{"formula": "fluorinated m-ZrO2(-111) with 18.0 F/nm²", "case": "ligand transfer F* + CCl4 → Cl* + CFCl3, which hands Cl to a top Zr atom (originally bonded to 5 F and 3 O), surface unit cell of 1.33 nm²", "xc": "HSE06-D3(BJ)//r2SCAN+rVV10", "remark": "not checked against measurements; the starting site has a lower form; the surface is metastable, as it has a lower form", "adsorption energy of the unreacted molecule (negative = exothermic) [eV]": -0.53, "reaction energy with products still adsorbed, relative to the separated reactants [eV]": 0.35, "ΔEr between separated reactants and separated products, surface in its lowest-lying structure found [eV]": 0.09}
{"formula": "a-GaZnO (Ga:Zn = 1:1)", "case": "Zn atom (neighbours O at 1.91, 1.94, 1.97 and 2.47 Å; nearest metal Ga at 2.80 Å; 2.73 Å from the defect) at an O vacancy (charge +2; the missing O was bonded to 2 Ga and 1 Zn; nearest metals Ga at 2.0 Å, Ga at 2.4 Å, Zn at 2.7 Å, Ga at 3.5 Å and Ga at 3.7 Å)", "xc": "r2SCAN ΔSCF", "remark": "not checked against measurements; a learned potential made the glass; without the cell's charged background, about 0.2 eV higher per unit of positive charge", "Zn 2p core-level binding energy shift relative to the Zn average in the defect-free film [eV]": 0.72}
{"formula": "gas-phase reaction Zr(SiMe3)(OMe)3 → Zr(OMe)3 + SiMe3", "xc": "a collision-limit estimate on r2SCAN-D4//PBE0-D3(BJ)", "remark": "not checked against measurements", "log10 k∞ (s⁻¹), upper bound, 400 °C": 1.9}
{"formula": "a-InZnO (In:Zn = 2:1)", "case": "O atom (bonded to 3 In; 2.58 Å from the defect) at an O vacancy with one H 3.1 Å away (charge -1; as H on metal; the missing O was bonded to 3 In; the metals nearest to the vacant site are In at 1.5 Å, In at 2.1 Å, In at 2.4 Å, Zn at 2.4 Å and In at 3.6 Å)", "xc": "LAK on r2SCAN geometries", "remark": "such values missed their lab check; a learned potential made the glass; it may ionize in a larger cell; metals trap two of the electrons, and in HSE06 such forms are almost never as stable as charge +1; includes a lasting rearrangement of the glass", "nuclear quadrupole coupling constant C_Q of ¹⁷O [MHz]": 4.20}
{"formula": "Cu_Ni at the Σ5(210)[001] STGB in NiAl (CsCl structure)", "case": "solute coverage 2.73 atoms/nm²", "xc": "LAK + Landauer transport", "remark": "the same calculation in r2SCAN missed its lab check on pure metals' clean boundaries; may not be converged", "ΔγGB (specific resistance change from the clean GB) [fΩ m²]": 0.052, "resistance–area product (RA) [fΩ m²]": 0.903, "mean electron reflectivity [%]": 47.8, "Landauer conductance per unit cross-sectional area [×10¹⁵ S/m²]": 0.5296}
{"formula": "slab model of the tetragonal HfO2 (112) surface (P42/nmc, free-standing, 8 cation layers)", "case": "O exchanged for NH on both surfaces at 1 per 36 Å² each, indexed to lattice parameters 3.6, 3.6 and 5.2 Å", "xc": "r2SCAN+rVV10", "remark": "not checked against measurements; it may have no barrier to the lower form; only metastable", "tensile surface stress along the 5.04 Å in-plane lattice vector (compression negative) [N/m]": -3.32, "magnitude of the surface stress fxy (x along the 5.04 Å cell edge) [N/m]": 0.60}
{"formula": "H-covered Ge(001)-2×1", "case": "reaction H* + H* → H2(g) (recombinative desorption) at facing atoms of two dimer rows (Ge-H and Ge-H), 2.56 nm² cell", "xc": "r2SCAN+rVV10", "d(H–H) at the TS (bond formed) [Å]": 1.09, "TS bond length of the shorter of the two Ge–H bonds that are cleaved [Å]": 1.91, "R(Ge-H) in the transition-state geometry, longer of the two bonds broken [Å]": 1.91, "lower bound on the imaginary frequency of the transition state [1/cm]": 1229}
{"formula": "Rh(PF3)2 adsorbed on Rh(100)", "xc": "rev-vdW-DF2", "remark": "this method missed its lab check; a ligand is bound by another atom than usual", "ΔE_form (ref. Rh(s), HF(g), PH3(g), H2(g)) [eV]": -5.44}
{"formula": "an O vacancy with added NH near the interface of amorphous SiO2 on β-Ga2O3(-201)", "case": "1.0 Å into the β-Ga2O3 from interface 1", "xc": "TASK", "remark": "one site in one model; one charge is only metastable; the passivant doesn't stay bonded at the defect; the same calculation in HSE06 missed its lab check", "defect transition energy (+2/+1) measured upward from the top of the β-Ga2O3 valence band [eV]": -0.33}
{"formula": "a-InGaZnO (In:Ga:Zn = 1:1:4)", "case": "O atom (bonded to 4 Zn at 1.90 to 2.09 Å), quenched structure 5, no defects", "xc": "HSE06 on r2SCAN geometries", "remark": "such values missed their lab check; a learned potential made the glass", "nuclear quadrupole coupling constant C_Q of ¹⁷O [MHz]": -2.33}
{"formula": "aqueous reaction of HF with Hf(OH)3-NH2 (a model cluster for the oxidised surface of hafnium nitride) that breaks the Hf–N bond", "case": "pathway with the entering group first bound to the metal, at 1 M etchant with 3 more explicit waters", "xc": "ωB97M-V/SMD//B3LYP-D4", "remark": "this method missed its lab check; the metal has fewer neighbors than in many solids, so may react far more easily than its film; the metal may hold too few waters; ωB97M-V's barriers on metals are below measured ones", "effective activation Gibbs energy at 25 °C (maximum rise above the lowest preceding minimum, reactants included) [kJ mol⁻¹]": 50.5, "lg(k/s⁻¹) per bond from Eyring theory at 25 °C and c(etchant) = 1 mol/L": 4.0}
{"formula": "an O vacancy in amorphous In2O3 (in cells of 150 atoms)", "case": "Fermi level at the conduction band minimum, against ½O2", "xc": "HISS", "remark": "a learned potential made the glass; not checked against measurements; some of its traps are shallow in r2SCAN, and may ionise in a larger cell", "site-to-site variation (standard deviation) of ΔHf for the defect with charge 0 [eV]": 0.41}
{"formula": "4H-SiC", "sg": "P6_3mc", "case": "Cd_Si center, 4H polytype, charge 0, spin 1, on the hexagonal site of Si, about Cs symmetry, nucleus: Si with 4 C at 1.84 to 1.89 Å, 1.84 Å from the atom with the most spin, mean of 2 alike", "xc": "hybrid DFT (HSE06)", "remark": "the isotropic part lacks core polarization", "²⁹Si HFC Axx (principal value of smallest magnitude) [MHz]": 10.0, "²⁹Si hyperfine parameter A2 (principal values ordered by magnitude) [MHz]": 10.6, "largest-magnitude principal value of the ²⁹Si hyperfine tensor [MHz]": 10.7}
{"formula": "β-Si3N4(0001) with 6.0 NH2 and 6.0 NH per nm²", "case": "reaction N-H* + Al(NMe2)3 → N-Al(NMe2)2* + HNMe2 (first ligand exchange), 1.50 nm² cell", "xc": "r2SCAN+rVV10", "remark": "this method missed its lab check on barriers", "ΔE‡ relative to the adsorbed reactants [eV]": 0.59, "relative energy of the TS (separated reactants = 0) [eV]": -0.84, "reverse barrier from the adsorbed products [eV]": 1.09}
{"formula": "thermal ALD of TiSi2 on Si-terminated C49-TiSi2(021) (axes a < c < b) from TiCpCl3, then SiH4, then H2", "case": "doses: 10 Pa for 2 s then 100 Pa for 10 s then 100 Pa for 10 s, with 5 s purges", "xc": "a mean-field microkinetic model on RPBE//rev-vdW-DF2 (worse than guessing on published processes)", "remark": "this model missed its lab check; the model has no sink for the precursor's carbon, so any that stays limits growth; some by-products' volatility is assumed; no growth of TiSi2; that may be false, as this functional puts deposition too far uphill", "net Si loading per cycle at T = 400 °C [atoms/nm²]": 0.00, "net Ti loading per cycle at T = 400 °C [atoms/nm²]": 0.00}
{"formula": "intermediate in the aqueous cleavage of the Si-F bond of Si(OH)3-F by water", "case": "no further explicit waters, etchant at 1 mol/L, associative path; at this point: adduct", "xc": "B3LYP-D4/C-PCM", "Si–F(leaving group) distance [Å]": 1.680}